Computed values

r²SCAN+rVV10 predicts that an unsupported 5-cation-layer ZrO₂ (001) slab cleaved from the centrosymmetric orthorhombic Pbcn phase (indexed on a 5.0 × 5.6 × 5.2 Å cell, bare) (remark: the same calculation in HSE06 missed its lab check; the Pbcn crystal isn't quite a minimum; the k-mesh can miss a band edge) has a bulk-referenced ionization potential on the side with the higher vacuum level of 8.08 eV and an ionisation potential from the bulk valence band maximum at the lower-vacuum-level face of 6.92 eV.